Calculated properties

Calculations on Ga2Sn2O7(N2O) in P21 with r2SCAN+rVV10 yield a magnetic moment of 0.00 μB/atom. With r2SCAN meta-GGA, we obtain for AuGeNbO5 in Pbca a magnetic moment of 0.00 μB/atom. Calculations on Li7Mn9Rh7O32 in P1 with r2SCAN+U (remark: the magnetic order is undecided) yield a magnetic moment of 0.38 μB/atom. With r2SCAN+rVV10, we obtain for Cu2CoSe3 in Cc a magnetic moment of 0.00 μB/atom. With HSE06 hybrid DFT, we obtain for ordered Mg0.4Cd0.6GeP2 in I-4 a magnetic moment of 0.00 μB/atom. With r2SCAN+rVV10, we obtain for RuWO4N in C2/m a magnetic moment of 0.00 μB/atom. With r2SCAN meta-GGA, we obtain for CaPd5C3 in P3 a magnetic moment of 0.00 μB/atom. With r2SCAN meta-GGA, we obtain for YRu3Te3O18 in R32 (remark: the magnetic order is undecided) a magnetic moment of 0.12 μB/atom. With r2SCAN+rVV10, we obtain for Mg5CBi2 in Cmcm a magnetic moment of 0.00 μB/atom. Calculations on Au6AlSi in P21 with r2SCAN meta-GGA yield a magnetic moment of 0.00 μB/atom. With r2SCAN meta-GGA, we obtain for HfMn2H2 in I-4 a magnetic moment of 0.00 μB/atom. With r2SCAN meta-GGA, we obtain for disodium sulfate-II a magnetic moment of 0.00 μB/atom.